Calculated properties

Ga2Mo3 [P4/mbm, #127], on the lattice of Mo3Al2
functional: SOGGA11
reflectance at 589 nm: 50.77 %
real part of the complex refractive index at 589 nm: 4.164
extinction coefficient k at 589 nm: 2.676
real part of the complex refractive index at 193 nm: 1.593
extinction coefficient k at 193 nm: 1.553

Li2Se2BiPS2 [Pm, #6]
functional: DFT-r2SCAN
remark: doubtful: it includes the strain energy of another functional's geometry
formation energy from the elements: -0.68 eV/atom

Hf6NO [R-3, #148], at 1.5 GPa
functional: TM
DOS within ~0.2 eV of E_F: 0.459 states/eV per atom

PtRh2In6 [P-3m1, #164]
functional: SCAN
DOS within ~0.2 eV of E_F: 0.482 states/eV per atom